Computed values

Crystal, Space group, Theory, Compression modulus [GPa], experiment
rock-salt zirconium monocarbide, -, r²SCAN, 231, bulk modulus 209 GPa (ultrasonic)
BaIn2BiSb, "R-3m, rhombohedral", r2SCAN+rVV10, 38, -